Relaxed structures from a DFT study of these cases:
- a Ga dangling bond (backed by three N) with added S near the interface of Si3N4 on the polar faces of GaN
- a Ga dangling bond (backed by three N) near the interface of Si3N4 on the polar faces of GaN

They can include metastable forms and reference structures, such as a clean host or a free molecule. Learned potentials proposed many of the starting structures, and made any amorphous part.

A periodic cell (Ga75H20N146SSi50, charge +1), relaxed in r2SCAN:
292
Lattice="11.4786 0 0 -0.4415 11.4701 0 -0.2932 -0.2245 23.9293" pbc="T T T"
H 7.231 10.318 0.021
N 10.161 1.234 0.447
N 0.034 6.636 0.546
N 9.189 4.408 0.69
N 1.689 0.437 0.84
N 6.996 1.972 0.797
N 0.763 3.571 0.846
N 6.139 4.989 0.772
N 2.171 8.862 0.824
N 10.541 9.641 0.775
N 4.308 11.092 0.792
N 3.842 2.718 0.851
N 3.06 5.782 0.86
N 8.307 7.363 0.921
N 5.267 8.084 0.887
N 7.419 10.41 1.008
Ga 8.74 2.506 1.249
Ga 10.136 7.848 1.342
Ga 9.233 10.975 1.309
Ga 6.533 0.28 1.447
Ga 0.405 1.682 1.356
Ga 5.696 3.179 1.406
Ga 10.953 4.883 1.42
Ga 4.755 6.27 1.405
Ga 1.787 7.036 1.357
Ga 0.843 10.186 1.375
Ga 3.376 0.904 1.454
Ga 2.586 4.093 1.462
Ga 7.853 5.57 1.457
Ga 3.919 9.338 1.49
Ga 7 8.62 1.551
N 0.355 1.748 3.331
N 8.8 2.515 3.263
N 10.967 4.844 3.337
N 1.692 7.099 3.342
N 10.106 7.856 3.304
N 9.22 10.944 3.288
N 6.536 0.204 3.398
N 3.476 0.955 3.404
N 5.659 3.271 3.367
N 2.571 4.013 3.405
N 7.88 5.561 3.376
N 4.816 6.329 3.375
N 3.911 9.37 3.408
N 0.815 10.129 3.352
N 7.003 8.621 3.457
Ga 7.018 2.004 3.942
Ga 1.681 0.456 3.97
Ga 10.089 1.243 3.977
Ga 3.904 2.744 4.012
Ga 0.801 3.519 3.979
Ga 9.211 4.277 3.973
Ga 6.106 5.045 4.003
Ga 3.026 5.821 3.965
Ga -0.051 6.614 4.006
Ga 8.353 7.346 4.009
Ga 5.232 8.092 4.049
Ga 2.122 8.87 4.007
Ga 10.53 9.655 3.961
Ga 7.458 10.434 3.996
Ga 4.347 11.163 4.042
N 1.684 0.466 5.946
N 10.088 1.23 5.941
N 7.016 1.995 5.913
N 0.802 3.524 5.935
N 9.213 4.287 5.926
N 6.119 5.056 5.946
N 3.023 5.826 5.933
N 10.523 9.658 5.923
N 3.906 2.759 5.969
N -0.067 6.597 5.956
N 8.343 7.359 5.953
N 5.228 8.107 5.986
N 2.131 8.885 5.958
N 7.455 10.422 5.951
N 4.347 11.167 5.989
Ga 5.692 3.263 6.546
Ga 6.565 0.22 6.576
Ga 3.446 0.973 6.582
Ga 0.372 1.744 6.586
Ga 8.766 2.504 6.569
Ga 2.569 4.045 6.555
Ga 10.976 4.804 6.572
Ga 7.887 5.569 6.551
Ga 4.784 6.313 6.583
Ga 1.711 7.099 6.579
Ga 10.101 7.891 6.59
Ga 7.003 8.637 6.57
Ga 3.894 9.379 6.594
Ga 0.803 10.155 6.59
Ga 9.213 10.92 6.598
N 6.552 0.21 8.545
N 3.446 0.981 8.548
N 8.764 2.51 8.526
N 5.706 3.267 8.493
N 2.563 4.049 8.517
N 10.988 4.808 8.53
N 7.886 5.585 8.493
N 4.784 6.303 8.54
N 1.715 7.106 8.53
N 10.106 7.918 8.544
N 6.991 8.641 8.521
N 3.889 9.368 8.542
N 0.373 1.743 8.56
N 0.806 10.148 8.561
N 9.208 10.918 8.566
Ga 3.927 2.797 9.072
Ga 9.204 4.312 9.114
Ga 6.136 5.043 9.134
Ga -0.058 6.616 9.125
Ga 8.334 7.372 9.113
Ga 5.23 8.096 9.134
Ga 4.329 11.151 9.129
Ga 1.679 0.449 9.198
Ga 10.08 1.236 9.179
Ga 7.002 1.992 9.162
Ga 0.823 3.523 9.19
Ga 3.008 5.821 9.171
Ga 2.128 8.878 9.205
Ga 7.438 10.409 9.186
Ga 10.54 9.691 9.271
N 3.962 2.838 11.002
N 9.204 4.347 11.045
N -0.063 6.648 11.05
N 8.342 7.397 11.032
N 10.06 1.247 11.126
N 7.005 1.975 11.138
N 6.152 5.028 11.097
N 5.226 8.061 11.08
N 4.274 11.122 11.089
N 1.689 0.433 11.173
N 0.829 3.525 11.207
N 2.995 5.817 11.151
N 2.138 8.852 11.172
N 7.407 10.408 11.166
N 10.549 9.757 11.317
Ga 3.464 1.046 11.543
Ga 10.965 4.878 11.634
Ga 6.467 0.186 11.727
Ga 8.784 2.571 11.695
Ga 5.715 3.257 11.727
Ga 2.624 4.034 11.749
Ga 7.889 5.641 11.705
Ga 4.793 6.262 11.702
Ga 10.087 7.912 11.728
Ga 6.985 8.593 11.704
Ga 3.917 9.304 11.746
Ga 0.346 1.705 11.824
Ga 1.66 7.077 11.808
Ga 9.113 11.008 11.866
Ga 0.921 10.126 11.993
H 0.247 1.488 13.367
N 6.041 0.043 13.558
N 8.957 2.937 13.555
N 10.8 5.194 13.572
N 8.07 5.753 13.632
N 4.882 6.079 13.632
N 9.984 7.805 13.625
N 6.948 8.227 13.584
S 3.376 1.867 13.7
N 1.412 7.11 13.74
N 4.043 8.683 13.743
N 3.146 3.729 13.759
N 8.986 -0.012 13.94
N 5.78 3.217 13.872
H -0.008 4.528 13.988
N 1.554 9.832 13.97
H 6.762 3.443 14.055
Si 9.161 4.563 14.075
H 4.262 9.615 14.131
Si 8.386 7.399 14.15
Si 5.456 7.596 14.205
Si -0.224 6.831 14.26
H 0.464 2.623 14.448
Si 4.751 4.584 14.407
Si 2.375 8.343 14.492
H 9.272 10.943 14.488
Si 5.56 1.385 14.594
Si 6.908 11.195 14.633
Si 8.826 1.702 14.725
N 0.561 3.387 15.124
N 7.243 1.377 15.302
Si 0.873 10.597 15.281
Si 2.174 3.807 15.388
N 1.494 0.793 15.623
N 9.22 4.327 15.742
N 10.647 10.624 15.702
N 10.097 1.828 15.92
N 5.682 7.627 15.908
N 8.46 7.843 15.854
N 6.56 10.159 15.923
N 4.657 0.462 15.981
N -0.382 6.779 16.008
N 3.325 2.733 16.07
N 4.744 4.779 16.123
Si 10.618 3.447 16.172
N 2.801 8.026 16.175
Si -0.136 0.774 16.338
Si 3.008 1.128 16.401
H 9.063 5.114 16.36
N 1.986 5.242 16.355
Si 7.029 8.577 16.442
Si 9.8 7.568 16.9
Si 4.371 7.921 16.912
N 1.278 9.993 16.91
Si 5.267 10.852 16.955
H 6.435 2.053 17.106
Si 4.564 3.332 17.102
Si 0.51 5.744 17.143
Si 3.463 5.385 17.22
Si -0.371 10.168 17.322
N 4.241 9.559 17.55
N -0.373 4.188 17.605
Si 2.504 9.147 17.626
N 5.728 2.348 17.786
H 6.823 6.016 17.838
N -0.159 0.28 18.041
N 2.586 1.315 18.034
N 10.294 8.886 17.954
N 9.407 6.403 18.081
N 4.071 6.687 18.108
N 6.869 0.095 18.196
N 7.081 8.747 18.154
N 3.498 4.03 18.275
H 2.049 0.588 18.48
N 0.628 6.726 18.58
H 8.753 2.123 18.674
Si 7.937 5.964 18.799
Si 7.379 10.33 18.898
Si 2.671 2.73 18.995
N 9.66 2.185 19.131
Si 10.079 3.864 19.061
Si 5.947 1.242 19.199
N 8.368 4.401 19.342
Si 10.58 6.494 19.365
N 2.107 8.834 19.355
Si 10.359 0.658 19.455
N 8.978 10.642 19.532
Si 6.502 8.098 19.727
Si 10.112 9.272 19.663
Si 4.282 6.25 19.845
N 4.985 -0.078 19.975
N 1.287 3.014 19.995
Si 1.613 7.253 19.959
N 10.942 4.965 20.073
N 3.812 2.298 20.17
N 5.443 4.878 20.181
N 7.508 6.839 20.246
N 2.571 5.849 20.295
N 9.908 7.741 20.317
N 4.896 7.896 20.285
N 6.639 9.725 20.329
N 6.417 2.45 20.409
Si 7.131 4.02 20.454
N 2.145 0.3 20.554
Si 1.128 4.644 20.636
N -0.026 9.87 20.614
Si 1.721 10.045 20.613
Si 3.782 0.728 20.822
Si 4.914 3.351 20.791
Si 4.786 9.712 20.825
Si 1.129 1.58 21.088
H -0.389 10.679 21.135
N 10.989 0.915 21.16
Si 8.703 7.349 21.474
H 0.165 8.22 21.524
N 0.708 7.357 21.567
N 3.147 9.858 21.696
Si 7.27 10.075 21.926
N 8.365 0.27 22.153
N 7.374 4.299 22.186
N 0.775 4.824 22.337
N 8.22 8.728 22.319
N 4.529 3.634 22.44
N 9.555 6.013 22.366
N 5.539 10.129 22.419
H 7.561 0.807 22.499
N 4.089 0.931 22.494
Si 9.801 1.25 22.516
N 10.125 3.026 22.525
N 1.68 2.296 22.558
H 5.506 6.121 22.566
Si -0.16 6.233 22.659
Si 8.978 4.389 22.846
Si 5.798 4.726 22.955
Si 4.062 10.818 22.975
Si 3.436 2.401 23.061
Si 0.382 3.347 23.056
H 1.941 8.636 23.732
H 10.174 9.398 23.683
H 7.96 7.296 23.84
H 5.011 7.918 23.797

A periodic cell (Ga75H20N146SSi50, charge +1), relaxed in r2SCAN:
292
Lattice="11.4786 0 0 -0.4415 11.4701 0 -0.2932 -0.2245 23.9293" pbc="T T T"
H 7.234 10.303 0.022
N 10.16 1.234 0.444
N 0.026 6.635 0.555
N 9.182 4.408 0.693
N 1.686 0.434 0.835
N 6.993 1.97 0.792
N 6.128 4.985 0.771
N 2.167 8.856 0.821
N 10.537 9.636 0.775
N 4.3 11.099 0.779
N 3.839 2.715 0.851
N 0.756 3.569 0.85
N 3.055 5.775 0.857
N 8.303 7.355 0.925
N 5.263 8.079 0.886
N 7.416 10.406 1.009
Ga 8.738 2.502 1.25
Ga 10.131 7.844 1.348
Ga 9.233 10.972 1.308
Ga 6.53 0.278 1.443
Ga 0.404 1.678 1.359
Ga 5.693 3.173 1.409
Ga 10.946 4.879 1.428
Ga 4.747 6.264 1.411
Ga 1.784 7.029 1.36
Ga 0.841 10.182 1.372
Ga 3.369 0.901 1.457
Ga 2.581 4.089 1.468
Ga 7.844 5.563 1.463
Ga 6.998 8.614 1.549
Ga 3.917 9.34 1.48
N 0.359 1.738 3.334
N 8.801 2.503 3.264
N 10.968 4.83 3.345
N 1.694 7.083 3.344
N 10.109 7.843 3.307
N 0.817 10.12 3.347
N 9.226 10.935 3.287
N 6.537 0.195 3.395
N 3.475 0.945 3.405
N 5.658 3.258 3.366
N 2.572 4.001 3.408
N 7.878 5.545 3.38
N 4.816 6.31 3.377
N 3.913 9.36 3.4
N 7.007 8.607 3.452
Ga 7.019 1.996 3.946
Ga 1.682 0.445 3.976
Ga 10.094 1.234 3.98
Ga 3.905 2.733 4.018
Ga 0.805 3.506 3.993
Ga 9.213 4.264 3.981
Ga 6.105 5.027 4.013
Ga 3.027 5.804 3.977
Ga -0.049 6.599 4.012
Ga 8.356 7.329 4.008
Ga 5.234 8.076 4.037
Ga 2.122 8.855 4
Ga 10.535 9.642 3.961
Ga 7.463 10.421 3.987
Ga 4.348 11.153 4.041
N 10.099 1.219 5.946
N 7.019 1.986 5.916
N 9.221 4.266 5.934
N 3.028 5.798 5.943
N 8.354 7.331 5.948
N 2.13 8.861 5.947
N 10.537 9.635 5.922
N 7.469 10.401 5.94
N 1.691 0.448 5.951
N 3.91 2.741 5.971
N 0.815 3.504 5.95
N 6.123 5.026 5.955
N -0.06 6.573 5.96
N 5.238 8.077 5.969
N 4.351 11.15 5.99
Ga 7.013 8.609 6.547
Ga 6.581 0.204 6.556
Ga 3.45 0.963 6.591
Ga 0.384 1.726 6.607
Ga 8.771 2.486 6.578
Ga 5.685 3.238 6.574
Ga 2.581 4.019 6.586
Ga 10.985 4.781 6.586
Ga 7.891 5.544 6.558
Ga 4.791 6.287 6.589
Ga 1.717 7.075 6.584
Ga 10.11 7.867 6.59
Ga 3.898 9.344 6.564
Ga 0.817 10.137 6.595
Ga 9.232 10.903 6.585
N 6.586 0.188 8.517
N 8.768 2.487 8.538
N 5.684 3.23 8.531
N 11.001 4.777 8.543
N 7.889 5.551 8.5
N 4.798 6.269 8.541
N 1.723 7.073 8.53
N 10.119 7.889 8.544
N 7.009 8.604 8.491
N 3.896 9.312 8.496
N 9.244 10.899 8.548
N 3.456 0.963 8.558
N 0.396 1.72 8.586
N 2.583 4.011 8.55
N 0.831 10.128 8.57
Ga 4.351 11.099 9.033
Ga 9.214 4.29 9.127
Ga -0.045 6.586 9.134
Ga 8.345 7.339 9.112
Ga 5.248 8.065 9.111
Ga 7.475 10.368 9.12
Ga 1.704 0.423 9.232
Ga 10.096 1.218 9.18
Ga 7.001 1.974 9.171
Ga 3.918 2.761 9.176
Ga 0.842 3.504 9.232
Ga 6.14 5.006 9.159
Ga 3.021 5.791 9.191
Ga 2.146 8.842 9.203
Ga 10.563 9.659 9.261
N 4.339 11.022 10.936
N 8.356 7.359 11.03
N 10.08 1.234 11.134
N 9.204 4.323 11.055
N 6.15 4.969 11.118
N 3.015 5.784 11.143
N -0.05 6.616 11.058
N 5.268 8.029 11.05
N 7.483 10.35 11.086
N 1.741 0.402 11.24
N 6.991 1.943 11.167
N 3.921 2.76 11.162
N 0.84 3.51 11.24
N 2.159 8.815 11.168
N 10.578 9.724 11.307
Ga 3.56 0.917 11.545
Ga 6.532 0.1 11.555
Ga 8.779 2.55 11.7
Ga 10.966 4.851 11.653
Ga 7.88 5.613 11.717
Ga 4.809 6.25 11.688
Ga 10.1 7.879 11.728
Ga 7.012 8.57 11.693
Ga 3.955 9.252 11.707
Ga 0.376 1.694 11.844
Ga 5.685 3.216 11.83
Ga 1.683 7.033 11.815
Ga 9.148 10.975 11.799
Ga 2.609 4.041 11.916
Ga 0.944 10.076 12.013
N 5.578 11.09 13.33
H 0.238 1.479 13.382
S 4.495 0.382 13.621
N 8.891 2.947 13.553
N 10.787 5.168 13.594
N 8.072 5.776 13.641
N 4.973 6.181 13.588
N 9.995 7.8 13.625
N 6.985 8.294 13.589
N 1.397 7.082 13.741
N 4.018 8.669 13.737
N 2.966 4.244 13.81
N 5.589 3.353 13.939
N 8.829 0.01 13.965
H -0.02 4.507 14.005
N 1.517 9.766 13.97
H 6.563 3.612 14.118
Si 9.133 4.563 14.084
H 4.161 9.601 14.135
Si 8.393 7.425 14.154
Si 5.484 7.665 14.195
Si -0.227 6.815 14.266
Si 4.547 4.762 14.361
H 0.458 2.615 14.465
Si 2.36 8.301 14.486
H 9.107 10.944 14.486
Si 6.736 11.191 14.609
Si 8.708 1.702 14.693
Si 5.275 1.794 15.044
N 7.024 1.397 15.139
N 0.571 3.332 15.187
Si 2.19 3.882 15.262
Si 0.9 10.591 15.263
N 1.548 0.803 15.539
N 10.672 10.638 15.673
N 3.595 2.617 15.823
N 9.184 4.316 15.753
N 10.021 1.815 15.881
N 5.689 7.664 15.908
N 8.462 7.889 15.857
N -0.403 6.773 16.016
N 6.512 10.209 15.962
N 4.65 4.879 16.104
Si 10.584 3.426 16.177
N 2.8 8.025 16.182
N 4.648 0.479 16.3
Si -0.151 0.796 16.256
Si 3.003 1.121 16.446
H 9.058 5.12 16.357
N 1.922 5.21 16.394
Si 7.026 8.621 16.443
Si 9.797 7.593 16.9
Si 4.373 7.913 16.92
N 1.301 10.036 16.914
Si 4.605 3.43 17.078
Si 5.264 10.836 17.078
H 6.612 2.276 17.215
Si 3.394 5.425 17.214
Si 0.464 5.724 17.158
Si -0.36 10.2 17.302
N 11.048 4.183 17.617
Si 2.504 9.146 17.633
N 4.247 9.518 17.609
N 5.812 2.508 17.8
H 6.804 6.049 17.84
N 10.311 8.917 17.946
N -0.169 0.323 17.996
N 2.392 1.481 17.967
N 9.391 6.434 18.086
N 4.036 6.696 18.127
N 6.894 0.148 18.235
N 3.468 4.018 18.197
N 7.088 8.79 18.159
H 1.644 0.863 18.265
N 0.604 6.727 18.587
H 8.708 2.131 18.737
Si 7.922 5.99 18.797
Si 7.395 10.366 18.92
Si 2.643 2.785 18.994
N 9.635 2.2 19.146
Si 10.047 3.88 19.069
Si 5.936 1.29 19.209
N 8.344 4.424 19.341
Si 10.36 0.683 19.442
Si 10.56 6.508 19.374
N 2.083 8.841 19.355
N 8.996 10.665 19.53
Si 6.502 8.126 19.726
Si 10.122 9.292 19.656
Si 4.269 6.279 19.851
N 4.98 -0.06 19.953
N 1.298 3.053 20.028
Si 1.593 7.263 19.957
N 3.851 2.297 20.084
N 10.917 4.977 20.084
N 5.42 4.897 20.176
N 7.499 6.86 20.248
N 2.557 5.859 20.294
N 9.899 7.767 20.32
N 4.897 7.919 20.289
N 6.644 9.747 20.335
N 6.418 2.476 20.427
N 2.137 0.33 20.518
Si 7.113 4.055 20.46
N -0.028 9.891 20.616
Si 1.714 10.071 20.594
Si 1.108 4.672 20.652
Si 3.771 0.742 20.793
Si 4.903 3.365 20.784
Si 4.782 9.73 20.818
Si 1.126 1.596 21.09
H -0.395 10.698 21.136
N 10.989 0.935 21.152
Si 8.694 7.372 21.478
H 0.159 8.233 21.532
N 0.696 7.366 21.574
N 3.139 9.887 21.676
Si 7.262 10.093 21.934
N 8.36 0.286 22.151
N 7.357 4.325 22.19
N 0.761 4.838 22.35
N 8.209 8.745 22.329
N 4.502 3.644 22.427
N 9.542 6.031 22.372
N 5.528 10.151 22.412
H 7.558 0.827 22.498
N 4.078 0.951 22.468
Si 9.797 1.262 22.513
N 10.115 3.037 22.527
N 1.671 2.302 22.566
H 5.475 6.127 22.572
Si -0.173 6.246 22.671
Si 8.966 4.402 22.85
Si 5.777 4.734 22.957
Si 4.05 10.839 22.962
Si 3.422 2.407 23.064
Si 0.372 3.356 23.062
H 1.932 8.625 23.729
H 10.167 9.391 23.683
H 7.958 7.278 23.843
H 5.008 7.905 23.795

A periodic cell (Ga75H20N146SSi50, charge +1), relaxed in r2SCAN:
292
Lattice="11.4786 0 0 -0.4415 11.4701 0 -0.2932 -0.2245 23.9293" pbc="T T T"
H 7.213 10.295 0.021
N 10.152 1.236 0.459
N 0.03 6.632 0.546
N 9.18 4.412 0.689
N 1.678 0.43 0.827
N 6.987 1.965 0.791
N 3.84 2.712 0.842
N 0.76 3.566 0.844
N 6.125 4.979 0.767
N 2.161 8.852 0.822
N 10.529 9.633 0.777
N 4.296 11.093 0.775
N 3.052 5.77 0.855
N 8.296 7.351 0.922
N 5.257 8.074 0.886
N 7.406 10.4 1.006
Ga 8.724 2.505 1.26
Ga 10.126 7.836 1.345
Ga 9.221 10.963 1.315
Ga 6.524 0.274 1.447
Ga 0.403 1.677 1.364
Ga 5.689 3.169 1.412
Ga 10.946 4.874 1.425
Ga 4.743 6.257 1.414
Ga 1.782 7.023 1.364
Ga 0.833 10.178 1.374
Ga 3.363 0.898 1.45
Ga 2.583 4.084 1.469
Ga 7.837 5.559 1.465
Ga 3.91 9.334 1.48
Ga 6.99 8.608 1.552
N 0.345 1.727 3.335
N 8.784 2.494 3.268
N 10.957 4.818 3.34
N 1.683 7.07 3.345
N 10.095 7.829 3.304
N 0.803 10.107 3.348
N 9.207 10.924 3.288
N 6.522 0.184 3.397
N 3.462 0.933 3.399
N 5.644 3.246 3.368
N 2.562 3.987 3.406
N 7.864 5.535 3.381
N 4.804 6.3 3.381
N 3.9 9.349 3.399
N 6.992 8.597 3.454
Ga 1.67 0.432 3.978
Ga 10.077 1.221 3.981
Ga 7.001 1.983 3.957
Ga 3.891 2.717 4.024
Ga 0.794 3.496 3.991
Ga 9.2 4.254 3.983
Ga 6.09 5.014 4.019
Ga 3.015 5.79 3.981
Ga -0.062 6.587 4.012
Ga 8.34 7.319 4.012
Ga 5.219 8.065 4.046
Ga 2.111 8.842 4.003
Ga 10.517 9.629 3.96
Ga 7.443 10.41 3.997
Ga 4.332 11.14 4.045
N 10.071 1.198 5.943
N 6.992 1.964 5.925
N 0.796 3.487 5.944
N 9.202 4.249 5.933
N 3.01 5.774 5.944
N 2.116 8.838 5.949
N 10.506 9.616 5.918
N 7.439 10.386 5.947
N 1.67 0.427 5.952
N 3.888 2.714 5.975
N 6.1 5.004 5.96
N -0.079 6.554 5.958
N 8.327 7.316 5.952
N 5.215 8.063 5.979
N 4.328 11.13 5.991
Ga 6.549 0.184 6.578
Ga 3.43 0.936 6.605
Ga 0.357 1.709 6.594
Ga 8.745 2.468 6.58
Ga 5.659 3.216 6.587
Ga 2.562 3.994 6.593
Ga 10.967 4.76 6.586
Ga 7.868 5.525 6.558
Ga 4.77 6.27 6.595
Ga 1.7 7.052 6.586
Ga 10.087 7.846 6.588
Ga 6.988 8.597 6.565
Ga 3.879 9.333 6.586
Ga 0.79 10.107 6.582
Ga 9.199 10.884 6.593
N 6.537 0.165 8.54
N 8.735 2.466 8.536
N 5.649 3.199 8.542
N 10.981 4.749 8.542
N 7.861 5.528 8.497
N 4.771 6.246 8.544
N 1.706 7.038 8.531
N 10.091 7.856 8.539
N 6.978 8.592 8.51
N 3.873 9.302 8.525
N 0.788 10.078 8.545
N 3.422 0.92 8.571
N 0.355 1.701 8.563
N 2.562 3.976 8.556
N 9.195 10.876 8.558
Ga 9.191 4.269 9.12
Ga -0.066 6.559 9.13
Ga 8.315 7.317 9.107
Ga 5.219 8.039 9.128
Ga 4.318 11.081 9.111
Ga 1.641 0.38 9.183
Ga 10.062 1.198 9.176
Ga 6.973 1.944 9.189
Ga 3.883 2.715 9.199
Ga 0.822 3.471 9.237
Ga 6.112 4.98 9.154
Ga 3.001 5.751 9.204
Ga 2.116 8.811 9.199
Ga 7.422 10.363 9.169
Ga 10.519 9.63 9.252
N 9.189 4.311 11.048
N 8.326 7.339 11.024
N 1.606 0.32 11.141
N 10.039 1.215 11.124
N 6.123 4.94 11.107
N -0.065 6.585 11.054
N 5.234 8 11.068
N 7.397 10.363 11.142
N 4.28 11.009 11.05
N 6.973 1.922 11.168
N 3.876 2.675 11.179
N 3 5.725 11.156
N 2.126 8.772 11.163
N 0.822 3.466 11.251
N 10.508 9.683 11.286
Ga 3.392 0.811 11.556
Ga 10.96 4.817 11.64
Ga 6.444 0.117 11.72
Ga 8.755 2.54 11.685
Ga 7.852 5.59 11.702
Ga 4.788 6.21 11.708
Ga 10.075 7.839 11.714
Ga 6.985 8.553 11.689
Ga 3.911 9.22 11.734
Ga 0.334 1.646 11.827
Ga 5.649 3.181 11.794
Ga 1.677 6.984 11.813
Ga 9.1 10.964 11.809
Ga 2.592 3.985 11.979
Ga 0.867 10.011 11.966
H 0.238 1.396 13.378
N 8.967 2.96 13.54
N 6.037 -0.07 13.55
N 10.837 5.147 13.597
N 8.1 5.776 13.61
N 5.005 6.108 13.607
N 10.025 7.779 13.619
N 6.993 8.28 13.589
N 1.439 7.035 13.742
N 4.039 8.671 13.739
S 3.258 1.303 13.75
N 8.987 0.023 13.924
N 5.557 3.176 13.862
N 2.908 4.301 13.876
N 1.42 9.671 13.937
H 0.023 4.471 13.98
H 6.524 3.43 14.088
Si 9.168 4.581 14.065
Si 8.417 7.415 14.138
H 4.242 9.619 14.096
Si 5.5 7.614 14.19
Si -0.185 6.801 14.26
Si 4.534 4.669 14.382
H 9.302 11 14.414
Si 2.364 8.288 14.47
Si 5.49 1.299 14.564
H 0.44 2.481 14.553
Si 6.915 11.172 14.606
Si 8.726 1.739 14.667
N 2.316 0.68 15.02
N 7.178 1.385 15.209
Si 1.072 10.688 15.187
N 0.565 3.158 15.313
Si 2.18 3.826 15.346
N 9.223 4.408 15.735
N -0.589 10.936 15.713
N 8.509 7.882 15.846
N 5.718 7.668 15.902
N 9.811 1.912 16.038
N 3.434 2.759 15.992
N -0.355 6.794 16.014
N 6.668 10.192 15.96
N 4.821 0.459 16.068
N 4.711 4.89 16.115
Si 10.563 3.478 16.214
N 2.805 8.081 16.184
H 9.085 5.223 16.316
Si 3.253 1.149 16.4
N 1.923 5.207 16.43
Si 7.075 8.593 16.445
Si 10.89 0.829 16.57
Si 9.857 7.625 16.883
Si 4.401 7.925 16.904
N 1.463 10.249 16.89
Si 5.383 10.857 16.991
H 6.436 2.087 17.06
Si 4.607 3.423 17.056
Si 3.424 5.417 17.215
Si 0.489 5.751 17.175
Si -0.17 10.294 17.331
N 11.038 4.215 17.648
Si 2.592 9.22 17.602
N 4.326 9.562 17.558
N 5.766 2.418 17.761
H 6.834 6.07 17.832
N 2.495 1.377 17.902
N 10.417 9.003 17.877
N -0.194 0.35 18.126
N 9.422 6.495 18.087
N 4.05 6.719 18.109
N 6.934 0.145 18.222
N 7.128 8.774 18.165
N 3.519 4.056 18.256
H 2.133 0.606 18.436
N 0.616 6.761 18.593
H 8.69 2.157 18.817
Si 7.952 6.021 18.787
Si 2.669 2.765 18.936
Si 7.405 10.354 18.919
Si 10.054 3.899 19.099
Si 5.961 1.303 19.175
N 9.627 2.211 19.206
N 8.363 4.454 19.339
N 2.111 8.883 19.308
Si 10.584 6.527 19.383
Si 10.313 0.696 19.589
Si 10.158 9.314 19.616
N 9 10.656 19.551
Si 6.516 8.126 19.73
Si 4.282 6.284 19.83
N 5 -0.051 19.939
Si 1.618 7.29 19.94
N 1.306 3.043 19.982
N 3.837 2.301 20.086
N 10.939 4.998 20.093
N 5.441 4.916 20.174
N 2.573 5.884 20.287
N 7.52 6.87 20.252
N 9.913 7.803 20.297
N 4.907 7.928 20.276
N 6.651 9.751 20.334
N 6.423 2.497 20.398
N 2.159 0.34 20.498
Si 7.117 4.08 20.451
Si 1.138 4.675 20.633
N 0.006 9.906 20.579
Si 1.745 10.083 20.58
Si 3.799 0.752 20.79
Si 4.903 3.377 20.755
Si 4.801 9.744 20.807
Si 1.151 1.612 21.078
N 11.011 0.932 21.212
H -0.368 10.673 21.15
Si 8.716 7.396 21.471
H 0.165 8.245 21.523
N 0.71 7.386 21.56
N 3.154 9.891 21.664
Si 7.274 10.106 21.934
N 8.372 0.307 22.138
N 7.368 4.335 22.184
N 0.784 4.843 22.335
N 8.228 8.765 22.327
H 7.557 0.857 22.439
N 4.513 3.647 22.408
N 9.559 6.048 22.358
N 5.539 10.162 22.407
N 4.089 0.952 22.465
N 1.69 2.316 22.549
N 10.126 3.05 22.53
Si 9.8 1.277 22.56
H 5.482 6.13 22.573
Si -0.154 6.251 22.659
Si 8.972 4.417 22.848
Si 5.783 4.734 22.951
Si 4.059 10.84 22.961
Si 3.438 2.415 23.054
Si 0.387 3.365 23.055
H 1.923 8.618 23.73
H 10.152 9.387 23.686
H 7.948 7.268 23.84
H 5.001 7.893 23.795
